r2SCAN+rVV10 gives wurtzite-structure Al0.83Sc0.17N with 12.5% of its cation sites occupied by Y (σ = 0, single SQS configuration, Al34Sc8Y6N48) a mean Born effective charge of Al (perpendicular to c) of 2.61 e, a mean Born effective charge of Al (along c) of 2.74 e, a mean Born effective charge of Y (perpendicular to c) of 3.11 e, a mean Born effective charge of Y (along c) of 3.38 e, a mean Born effective charge of Sc (perpendicular to c) of 3.04 e and a mean Born effective charge of Sc (along c) of 3.29 e.
r2SCAN+rVV10 predicts that polar orthorhombic (Pca21) Hf0.5Zr0.5O2 with Al on 6.25% of the cation sites and W on 3.12% of the cation sites (stress-free, one quasi-random Zr15Hf14Al2WO64 cell) has a mean Born effective charge of Al of 3.45 e, a mean Born effective charge of Hf of 5.24 e, a mean Born effective charge of Zr of 5.31 e, a mean Born effective charge of W of 6.75 e and a mean Born effective charge of O of -2.60 e.
r2SCAN+rVV10 predicts that wz-Al0.67Sc0.33N:Ca,Hf with 8.33% Ca and 8.33% Hf as percentages of all cation sites (σ = 0, single SQS configuration, Al24Sc16Hf4Ca4N48) has a mean Born effective charge of Al (perpendicular to c) of 2.70 e, a mean Born effective charge of Al (along c) of 2.76 e, a mean Born effective charge of Sc (perpendicular to c) of 3.01 e, a mean Born effective charge of Sc (along c) of 3.32 e, a mean Born effective charge of Hf (perpendicular to c) of 3.60 e and a mean Born effective charge of Hf (along c) of 4.33 e.
r2SCAN+rVV10 predicts that wurtzite AlN with Zn on 4.17% of the cation sites and Si on 4.17% of the cation sites (stress-free, one quasi-random Al44Zn2Si2N48 cell) has a mean Born effective charge of Al (perpendicular to c) of 2.54 e, a mean Born effective charge of Al (along c) of 2.69 e, a mean Born effective charge of Zn (perpendicular to c) of 1.72 e, a mean Born effective charge of Zn (along c) of 1.89 e, a mean Born effective charge of Si (perpendicular to c) of 3.05 e and a mean Born effective charge of Si (along c) of 3.25 e.
r2SCAN+rVV10 gives wurtzite-structure AlN with 16.7% of its cation sites occupied by Fe (σ = 0, single SQS configuration, Al40Fe8N48) (remark: an electronic state is unsure) a mean Born effective charge of Al (perpendicular to c) of 2.62 e, a mean Born effective charge of Al (along c) of 2.76 e, a mean Born effective charge of Fe (perpendicular to c) of 2.23 e, a mean Born effective charge of Fe (along c) of 2.52 e, a mean Born effective charge of N (perpendicular to c) of -2.55 e and a mean Born effective charge of N (along c) of -2.72 e.
r2SCAN+rVV10 predicts that wz-AlN:Be,Sn with 4.17% Be and 4.17% Sn as percentages of all cation sites (σ = 0, single SQS configuration, Al44Be2Sn2N48) has a mean Born effective charge of Al (perpendicular to c) of 2.54 e, a mean Born effective charge of Al (along c) of 2.70 e, a mean Born effective charge of Be (perpendicular to c) of 1.83 e, a mean Born effective charge of Be (along c) of 1.82 e, a mean Born effective charge of Sn (perpendicular to c) of 3.12 e and a mean Born effective charge of Sn (along c) of 3.40 e.
r2SCAN+rVV10 gives wurtzite AlN with Ca on 8.33% of the cation sites and Zr on 8.33% of the cation sites ((0001) film at 0% biaxial strain, one quasi-random Al40Ca4Zr4N48 cell) a mean Born effective charge of Al (perpendicular to c) of 2.58 e, a mean Born effective charge of Al (along c) of 2.72 e, a mean Born effective charge of Ca (perpendicular to c) of 2.16 e, a mean Born effective charge of Ca (along c) of 2.34 e, a mean Born effective charge of Zr (perpendicular to c) of 3.84 e and a mean Born effective charge of Zr (along c) of 4.22 e.
r2SCAN+rVV10 predicts that wurtzite AlN with Mg on 25% of the cation sites and Ta on 12.5% of the cation sites ((0001) film at 0% biaxial strain, one quasi-random Al30Mg12Ta6N48 cell) has a mean Born effective charge of Al (perpendicular to c) of 2.63 e, a mean Born effective charge of Al (along c) of 2.73 e, a mean Born effective charge of Ta (perpendicular to c) of 3.75 e, a mean Born effective charge of Ta (along c) of 4.47 e, a mean Born effective charge of Mg (perpendicular to c) of 1.82 e and a mean Born effective charge of Mg (along c) of 2.03 e.
r2SCAN+rVV10 predicts that wurtzite-structure AlN with 8.33% of its cation sites occupied by La ((0001)-oriented film at 0% biaxial strain, single Al44La4N48 special quasirandom structure) has a mean Born effective charge of Al (perpendicular to c) of 2.57 e, a mean Born effective charge of Al (along c) of 2.72 e, a mean Born effective charge of La (perpendicular to c) of 3.83 e, a mean Born effective charge of La (along c) of 3.86 e, a mean Born effective charge of N (perpendicular to c) of -2.68 e and a mean Born effective charge of N (along c) of -2.81 e.
r2SCAN+rVV10 predicts that wurtzite Al0.75Sc0.25N with Y on 16.7% of the cation sites ((0001) film at +1% biaxial strain, one quasi-random Al28Sc12Y8N48 cell) has a mean Born effective charge of Al (perpendicular to c) of 2.65 e, a mean Born effective charge of Al (along c) of 2.75 e, a mean Born effective charge of Y (perpendicular to c) of 3.21 e, a mean Born effective charge of Y (along c) of 3.42 e, a mean Born effective charge of Sc (perpendicular to c) of 3.00 e and a mean Born effective charge of Sc (along c) of 3.34 e.
r2SCAN+rVV10 gives wz-AlN:Li,Hf with 12.5% Li and 25% Hf as percentages of all cation sites (σ = 0, single SQS configuration, Al30Hf12Li6N48) a mean Born effective charge of Al (perpendicular to c) of 2.65 e, a mean Born effective charge of Al (along c) of 2.87 e, a mean Born effective charge of Li (perpendicular to c) of 0.91 e, a mean Born effective charge of Li (along c) of 1.04 e, a mean Born effective charge of Hf (perpendicular to c) of 3.56 e and a mean Born effective charge of Hf (along c) of 4.18 e.
r2SCAN+rVV10 gives Al-doped tetragonal (P42/nmc) Hf0.5Zr0.5O2 with Al on 6.25% of cation sites and compensating vacancies on 1.56% of O sites (polar-phase (001) in-plane lattice, ε∥ = -1%, this phase in its lowest-energy epitaxial orientation, single quasirandom Hf15Zr15Al2O63 supercell) a mean Born effective charge of Al of 3.23 e, a mean Born effective charge of Hf of 5.21 e, a mean Born effective charge of Zr of 5.34 e and a mean Born effective charge of O of -2.61 e.